Simulation summary

When substitutional tantalum in alpha-germanium (charge state +1, Ta relaxed off-center, resembling an interstitial–vacancy pair) is calculated with HSE06 hybrid DFT (remark: from a small supercell, whose images affect the defect strongly), the distance from Ta to Ge (the nearest Ge among the neighbors of Ta and of its starting site) is 2.54 Å, the stretching force constant between Ta and Ge (the nearest Ge among the neighbors of Ta and of its starting site) is 8.5 eV/Å², the distance from Ta to Ge (the 2nd to 3rd nearest Ge among the neighbors of Ta and of its starting site) is 2.61 Å, the stretching force constant between Ta and Ge (the 2nd to 3rd nearest Ge among the neighbors of Ta and of its starting site) is 6.0 eV/Å², the distance from Ta to Ge (the 4th nearest Ge among the neighbors of Ta and of its starting site) is 2.64 Å and the stretching force constant between Ta and Ge (the 4th nearest Ge among the neighbors of Ta and of its starting site) is 6.1 eV/Å².